Calculated properties

| Crystal | Case | Method | Remark | Bond length O-Al [Å] | Bond length O-C (to the adsorbate) [Å] |
|---|---|---|---|---|---|
| a-Al2O3 (7.2 F/nm²) | surface O atom (bonded to Al, and to C of the adsorbate; 2.0 Å below the adsorbate-free surface's top heavy atom) beside reacted CF2 (split into CF (on Al and O) and F (on Al)), adsorbed at a surface density of 0.90 × 10¹⁴ per cm² | r2SCAN+rVV10 | one small patch, and a learned potential made the glass; the surface is metastable, as it has a lower form; other products may be lower | 1.86 | 1.23 |